DFT results

- a-HfO₂ on monolayer MoS₂, Hf atom (bonded to 5 O at 2.00 to 2.29 Å and 1 Hf at 3.79 Å; 2.0 Å from the defect's centre; 5.5 Å into the amorphous HfO2 from the interface) at an O vacancy (charge 0; 4.2 Å into the amorphous HfO2 from the interface) in a stack: r2SCAN ΔSCF on HSE06+D3(BJ) geometries (remark: atoms' shifts narrowly missed their lab check; one small model of the interface; the frozen core made Hf's shifts 21% too large in test molecules) Hf 4f core-level shift with respect to the mean binding energy in the interior of a-HfO₂ without the defect -0.77 eV
- o-Hf₀.₅Zr₀.₅O₂ layer with TiN(111) contacts on both sides and a surplus of 5.6 O atoms per nm², Hf atom (bonded to 6 O at 2.05 to 2.37 Å and 1 N at 2.09 Å; bonded to the added N; 2.8 Å into the orthorhombic Hf0.5Zr0.5O2 from the electrode's outer plane that the polarization points towards) at interstitial N (1.5 Å outside the electrode's outer plane that the polarization points towards) in a stack: LAK ΔSCF on r2SCAN geometries (remark: atoms' shifts narrowly missed their lab check; one small model of the interface; the oxide has a head-to-head domain wall; includes a wider rearrangement of the stack; without the defect, a final state screened by an electron from the metal, up to 1 eV under the poorly screened one; a final state screened by an electron from the metal, up to 1 eV under the poorly screened one; the frozen core made Hf's shifts 21% too large in test molecules) EB(Hf 4f, with defect) − EB(Hf 4f, same atom without defect) -0.46 eV
- m-zirconium dioxide, Hf_{Zr}-Ge_{Zr} pair, charge -2, atom: Hf with 7 O at 2.05 to 2.26 Å, part of the defect: PBEsol ΔSCF on r2SCAN geometries (remark: such values missed their lab check, which had only other elements; the frozen core may make Hf's shifts 10 to 20% too large) Hf 4f core-level shift with respect to Hf_Zr in the 0 charge state -0.40 eV
- HfO₂/SiO₂/Si(110), Hf atom (bonded to 6 O at 1.97 to 2.53 Å; 1.9 Å from the defect's centre; 1.1 Å into the amorphous HfO2 from the SiO2/HfO2 interface nearest the channel's upper face) at an O vacancy (charge 0; 0.9 Å into the amorphous HfO2 from the SiO2/HfO2 interface nearest the channel's upper face) in a stack: r2SCAN ΔSCF on HSE06 geometries (remark: atoms' shifts narrowly missed their lab check; one small model of the interface; without the defect, a final state kept from drawing electrons into an empty level; a final state kept from drawing electrons into an empty level; the frozen core made Hf's shifts 21% too large in test molecules) EB(Hf 4f, with defect) − EB(Hf 4f, same atom without defect) -0.49 eV
- HZO (HfZrO₄) in Pc, #7, W_{Hf}-C_{O} pair, polar orthorhombic phase, Hf and Zr in alternate (001) planes, charge -2, on the O site with 2 Hf at 2.13 to 2.25 Å and 2 Zr at 2.13 to 2.26 Å, atom: Hf with 6 O at 2.08 to 2.21 Å and 1 C at 2.25 Å, 2.2 Å from the defect: r2SCAN ΔSCF (remark: such values missed their lab check, which had only other elements; the frozen core may make Hf's shifts 10 to 20% too large; less sure, as charge may have moved towards the hole) Hf 4f core-electron binding energy shift (ΔCEBE) relative to the pristine lattice -0.95 eV, core-hole screening component of the hafnium 4f XPS chemical shift vs. the defect-free crystal -0.38 eV
- orthorhombic-phase (100) Hf₀.₅Zr₀.₅O₂ on top of a-SiO₂, Hf atom (bonded to 1 N at 2.00 Å and 5 O at 2.00 to 2.31 Å; bonded to the added N; 0.6 Å into the orthorhombic Hf0.5Zr0.5O2 from the interface) at an O vacancy with added N (charge -1; 0.8 Å into the orthorhombic Hf0.5Zr0.5O2 from the interface) in a stack: HSE06 ΔSCF (remark: atoms' shifts narrowly missed their lab check; one small model of the interface; the alloy is an ordered stand-in; the frozen core made Hf's shifts 21% too large in test molecules) Hf 4f CLS referenced to the mean line inside the orthorhombic Hf₀.₅Zr₀.₅O₂ without the defect -0.73 eV
- HfO₂ film on the Si(001) substrate, Hf atom (bonded to 6 O at 2.06 to 2.42 Å; 2.1 Å from the defect's centre; 6.8 Å into the amorphous HfO2 from the interface) at an O vacancy (charge 0; 5.3 Å into the amorphous HfO2 from the interface) in a stack: PBEsol ΔSCF on HSE06 geometries (remark: atoms' shifts narrowly missed their lab check; one small model of the interface; the frozen core made Hf's shifts 21% too large in test molecules) EB(Hf 4f, with defect) − EB(Hf 4f, same atom without defect) -0.39 eV, initial-state component of the Hf 4f CLS vs. the same atom in the defect-free cell 0.06 eV, ΔEB^final(Hf 4f), screening term only, vs. the same atom without the defect -0.45 eV
- amorphous HfO₂ film on amorphous InGaZnO₄, Hf atom (bonded to 6 O at 2.03 to 2.22 Å; bonded to the added O; 0.6 Å into the amorphous HfO2 from the interface) at interstitial O (charge -2; 1.1 Å into the amorphous InGaZnO4 from the interface) in a stack: r2SCAN ΔSCF on HSE06 geometries (remark: atoms' shifts narrowly missed their lab check; one small model of the interface; includes a wider rearrangement of the stack; atoms move off their sites; the frozen core made Hf's shifts 21% too large in test molecules) EB(Hf 4f, with defect) − EB(Hf 4f, same atom without defect) -1.00 eV